Q: What does ωB97M-V//PBE0-D3(BJ) give for the gas-phase reaction BMe2(NEtMe) → BHMe2 + MeN=CHMe (remark: not checked against measurements)?
A: The activation enthalpy at 298 K (one step) is 228.9 kJ/mol, the Gibbs energy of activation at 298 K and 1 bar (one step) is 233 kJ/mol, the Gibbs energy of activation at 500 K and 1 bar (one step) is 234 kJ/mol and the Gibbs energy of activation at 700 K and 1 bar (one step) is 235 kJ/mol.

Q: What does CCSD(T)//PBE0-D3(BJ) give for the gas-phase reaction SnBr4 + HF → SnFBr3 + HBr (remark: not checked against measurements; the barrier from the reactants' complex may be much higher)?
A: The activation enthalpy at 298 K (one step, from separated reactants) is 83.9 kJ/mol.